Calculated properties

compound; system; method; remark; calculated band gap change due to dopant-induced lattice strain alone [eV]
diamond (Fd-3m) with N on 3.12% of the C sites (5.5×10²¹ cm⁻³); periodic array of neutral dopants, at the undoped r2SCAN lattice, site symmetry 3m; r2SCAN; not checked against measurements; -0.020
carbon-doped GaSb (F-43m) with a dopant concentration of 5.5×10²⁰ atoms/cm³ (3.12% of the antimony replaced); periodically arranged neutral dopants, cell fixed to the undoped r2SCAN+rVV10 one; r2SCAN; not checked against measurements; 0.185